Calculated properties

Crystal, Symmetry, Case, Theory, Remark, Result
LiTiRhPb, F-43m, -, TASK, -, hole mass (harmonic mean over directions) 0.684 m_e
K2InBiBr6, R3, -, r²SCAN, -, hole mass (harmonic mean over directions) 0.332 m_e
CdGaSbTe, R3m, -, r²SCAN, doubtful: the gap is so narrow that the bands may be inverted, hole mass (harmonic mean over directions) 0.055 m_e
MgPb3S3Se, R3m, -, r²SCAN, -, hole mass (harmonic mean over directions) 0.212 m_e; median energy of the optical transitions 3.611 eV
LaInS2, R-3m, at 0.5 GPa, MS2, -, hole mass (harmonic mean over directions) 0.390 m_e
C18H10Cl2O2S2, P-1, at 1.5 GPa, rVV10, doubtful, hole mass (harmonic mean over directions) 3.764 m_e
C3H9ClSi, P2_1/m, (100)-plane biaxial strain: +2%, HSE06+D3, doubtful, hole mass (harmonic mean over directions) 2.375 m_e
Sn2Nb2O7, C2/m, -, LAK, -, hole mass (harmonic mean over directions) 0.732 m_e
Ge2Sn2Se3Te, P4mm, -, r²SCAN, -, hole mass (harmonic mean over directions) 0.072 m_e
Hf3TiO8, R-3m, at 4 GPa, GGA-PBEsol, -, hole mass (harmonic mean over directions) 0.730 m_e
Sr2GeO2Te2, C2/m, at 6 GPa, r²SCAN, -, hole mass (harmonic mean over directions) 0.346 m_e
MgCd2ZnTe4, Pmm2, -, r²SCAN, -, hole mass (harmonic mean over directions) 0.283 m_e
ZnAl4Sb4S, R3m, -, GGA-PBEsol, -, hole mass (harmonic mean over directions) 0.185 m_e
alpha-Na2UO4, -, under +4.5% shear between [010] and [100], DFT-LDA, -, hole mass (harmonic mean over directions) 3.498 m_e; energy relative to the unstrained cell 2.475 meV/atom; shear stress 1.347 GPa
SnGa4S7, Pc, (001)-plane biaxial strain: -1%, r²SCAN, -, "hole mass (harmonic mean over directions) 1.327 m_e; energy relative to the unstrained cell 1.645 meV/atom; mean in-plane stress, positive in tension -0.960 GPa"
Y3Lu3Ta2O14, C2, under +1.2% shear between [010] and [001], r2SCAN+rVV10, -, hole mass (harmonic mean over directions) 1.765 m_e